r²SCAN+D4+SOC run on CuBi (space group Pmma) finished: theoretical E_gap = 0.00 eV; vs expt.: CuBi (phase not stated): band gap = 0 eV (a metal, no gap)
SCAN+rVV10 run on ZrTa2MoS8 (space group Pmm2) (remark: doubtful: a missing or small moment may come from starting with too little spin, or none) finished: electronic density of states near the Fermi level (within about 0.4 eV) = 0.480 states/eV per atom, largest local spin magnetic moment μ_spin = 0.000 μB
HSE06 hybrid DFT run on La2Ir3Hg (space group R-3m) finished: electronic density of states near the Fermi level (within about 0.4 eV) = 0.547 states/eV per atom
r2SCAN meta-GGA run on ZrIr2In (space group P4/mmm) finished: lattice parameter along the a axis = 4.327 angstrom, unit cell dimension c = 3.663 angstrom
HSE06 hybrid DFT run on ordered InP0.75Sb0.25 (space group Amm2) finished: theoretical maximum bandgap in the neighbourhood of the Fermi energy = 0.600 eV, theoretical energy of the lowest unoccupied state relative to the highest occupied state = 0.600 eV
r²SCAN+SOC run on Nb2Ru6B (space group Fm-3m), Ta substituting for Nb (Ta_Nb), 1 out of 8 finished: substitutional energy = -0.20 eV
optB88-vdW run on CrB-type niobium monoboride, Ir substituting for Nb (Ir_Nb), 1 out of 14 finished: electronic density of states near the Fermi level (within about 0.4 eV) = 0.335 states/eV per atom
GGA-PBEsol run on ordered Sn0.1875Ge0.8125 (space group Cm), neutral Sn vacancy defect (Vac_Sn) (site 1 of 3), supercell of 48 atoms finished: electronic density of states near the Fermi level (within about 0.4 eV) = 0.164 states/eV per atom
HSE12 run on Y2Se2Te (space group Immm) finished: mean atomic volume = 32.1 Å3/atom
DFT-LDA run on Cu2ZnBr4 (space group I-42m), (101) surface, 10.0 Å film finished: valence band maximum below the vacuum level = 5.58 eV
GGA-PBEsol run on KScSeTe (space group R3m) finished: bulk modulus = 38 GPa
rVV10 run on AlPSe3 (space group R3) finished: directional harmonic mean hole mass ⟨1/m_h*⟩⁻¹ = 0.573 m₀, Voigt–Reuss–Hill shear modulus = 8.77 GPa, Young's modulus E in the Hill approximation = 24.06 GPa, elastic modulus C11 = 70.87 GPa, elastic modulus C12 = 56.95 GPa